Simulation summary

PBEsol predicts that Rb2KCu3As2 (space group R-3m) has a conduction-band effective mass of 0.43 mₑ.

MACE-MPA-0 (machine-learned potential) predicts that Sr4ZnSi3 (space group Pmm2) has a B0 of 40 GPa.

PET-OMat-S (machine-learned potential) predicts that Ti2Ru3Ni2Al3 (space group No. 99) has an arithmetic mean of the Voigt and Reuss shear moduli of 96.63 GPa, a Young's modulus (Voigt–Reuss–Hill average) of 245.9 GPa, a single-crystal elastic constant C11 of 308.4 GPa, a single-crystal elastic constant C12 of 121.8 GPa, a single-crystal elastic constant C13 of 108.5 GPa and a single-crystal elastic constant C33 of 325.9 GPa.

LDA predicts that HfSiC2 (space group No. 25) has a density of states within about 0.2 eV of the Fermi energy of 0.377 states/eV per atom and a mean Fermi speed of 5.832 10⁵ m/s.

LAK gives PbCN2 (space group No. 194) (in the unit cell of SnCN2) a calculated direct gap Eg,dir of 2.228 eV.

HSE12 gives SrPdPb3 (space group No. 107) a calculated band gap of 0.0 eV.

PET-OMat-S (machine-learned potential) gives BaMoF6 (space group R-3) (+2.25% shear strain between [11-20] and [0001]) a strain energy Es of 1.059 meV atom⁻¹ and a shear stress σs of 0.655 GPa.

r2SCAN+D3(BJ) predicts that Cd2SeO (space group No. 115) has a volume of 21 Å^3/atom.

HSE06 predicts that Pt6PbAl (space group No. 123) has a calculated band gap of 0.0 eV.

r2SCAN+D3(BJ) gives LiBiO2 (space group No. 129) a reciprocal of the direction-averaged inverse hole effective mass of 0.384 mₑ and a median optical transition energy E_med of 4.606 eV.

SevenNet-l3i5 (machine-learned potential) predicts that RbKNaSb (space group No. 186) has a single-crystal elastic constant C44 of 6.92 GPa, a Poisson's ratio from the Hill-averaged bulk and shear moduli of 0.276, a longitudinal wave speed cL in a polycrystal of 2.880 km/s, a polycrystalline transverse sound velocity of 1.603 km/s and a Debye characteristic temperature from elastic data of 155.2 K.

optB88-vdW gives B2 W0.5Mo0.5 (biaxially strained by +1% in the (001) plane) (remark: without LO-TO splitting) a maximum zone-center phonon frequency (no LO-TO splitting) of 168 cm^-1.

r²SCAN gives Rh3Ru5 (space group No. 10) a shortest Ru–X distance (X in the first shell) of 2.662 Å and a maximum distance from Ru to its first-shell neighbors of 2.696 Å.

PBEsol gives CoAg2Sn4 (space group No. 12) a Debye characteristic temperature from elastic data of 260.2 K.

MACE-MPA-0 (machine-learned potential) predicts that SrRuFeO6 (space group No. 163) has a B0 of 73 GPa.

PBEsol predicts that Nb2Ag (space group No. 69) (in the unit cell of Mo2Ag) has a density of states within about 0.2 eV of the Fermi energy of 0.570 states/eV per atom and a mean Fermi speed of 5.345 10⁵ m/s.

r²SCAN gives LaCsSe2 (space group No. 166) a frequency of the lowest Γ-point optical mode (negative values denote imaginary frequencies) of 52.52 cm^-1.

PET-OMat-S (machine-learned potential) predicts that CaCo2Ga2 (space group No. 139) (remark: without LO-TO splitting) has a maximum zone-center phonon frequency (no LO-TO splitting) of 277 cm^-1.

MACE-MPA-0 (machine-learned potential) predicts that MnCo2Zn3 (space group No. 65) (remark: without LO-TO splitting) has a maximum zone-center phonon frequency (no LO-TO splitting) of 260 cm^-1.

r2SCAN+D3(BJ) predicts that C16H4Cl4N4 (space group No. 2) (biaxially strained by +1% in the (010) plane) has a maximum distance from H to its first-shell neighbors of 1.083 Å.

HSE03 predicts that Ta5Rh (space group Cmmm) (+3% uniaxial strain along [100]) has a density of states within about 0.2 eV of the Fermi energy of 0.607 states/eV per atom, a strain energy Es of 7.462 meV atom⁻¹ and a uniaxial stress (+ tensile, − compressive) of 4.570 GPa.

mBEEF predicts that MgLaAu2Zn2 (space group No. 12) has a calculated band gap of 0.0 eV.

MACE-MPA-0 (machine-learned potential) gives TaRuFeAl (space group No. 216) a volume of 14 Å^3/atom.

PET-OMat-S (machine-learned potential) gives AlRhCu2Ni2 (space group No. 44) a frequency of the lowest Γ-point optical mode (negative values denote imaginary frequencies) of 11.63 cm^-1.

SCC-DFTB+LJ (tight binding) gives C18H12N4 (space group No. 2) (under 1 GPa pressure) (remark: doubtful) a conduction-band effective mass of 3.29 mₑ.

PBEsol predicts that Sc2RuAu (space group P42/mmc) has a heat of formation of -0.7 eV atom⁻¹.

B3LYP gives chalcopyrite CuAlTe2 (ε = -2.25% along [001], all other strain components zero) a calculated direct gap Eg,dir of 2.635 eV. Measurements on unstrained CuAlTe2 (chalcopyrite, I-42d) find a band gap of 2.06 eV (300 K).

PBEsol gives V3Nb3Ge2Si (space group P-62m) (at 20 GPa) a calculated band gap of 0.0 eV.

r2SCAN-L gives Sn3S2Se2Te2 (space group No. 164) (P3m1 ordering, 17% unlike pairs) a density of states within about 0.4 eV of the Fermi energy of 0.246 states/eV per atom.

HSE06 predicts that Al6In2N (space group No. 225) has a calculated band gap of 0.0 eV.

GLLB-SC gives ordered Cd0.8Hg0.2S0.2Te0.8 (space group No. 8) a reciprocal of the direction-averaged inverse hole effective mass of 0.157 mₑ.

r2SCAN+rVV10 predicts that SnS (space group No. 11) has a reciprocal of the direction-averaged inverse hole effective mass of 0.161 mₑ. Experimentally, SnS (orthorhombic, Pnma) has a hole mass of 0.95 m_e (density-of-states).